| Compound | Space group | Theory | Remark | Result |
|---|---|---|---|---|
| C8H16CoO12 | P-1 | r2SCAN+U+rVV10 | - | average Bader charge of Co 1.48 e; average Bader charge of H 0.57 e; average Bader charge of C 0.56 e; average Bader charge of O -1.26 e |
| Ag4CaGa2 | R-3m | DFT (r2SCAN) | - | ħω_p (intraband, unscreened) 5.81 eV; lowest bare plasma energy over all polarisations 4.50 eV; position of the lowest plasmon resonance 7.94 eV; plasmonic figure of merit −ε′/ε″ at 633 nm 2.1; solar absorptance at zero transmittance 22 %; visible transmittance T_vis at a film thickness of 10 nm 42 % |
| Hf8N2O | C2/m | DFT (r2SCAN) | - | average QTAIM atomic volume of Hf 18.8 Å^3; average QTAIM atomic volume of O 9.8 Å^3; average QTAIM atomic volume of N 12.1 Å^3 |
| LaCu2P2 | I4/mmm | DFT (r2SCAN) | metallic, and in good metals electrons carry most of the heat | electron thermal conductivity k_e at 300 K (WF law) 24 W/(m K); B/G 2.36; longitudinal sound velocity v_L 5.03 km/s; S-wave velocity V_S 2.62 km/s; average sound velocity 2.93 km/s; Debye temperature 339 K; amorphous limit of the lattice thermal conductivity 0.86 W/(m K) |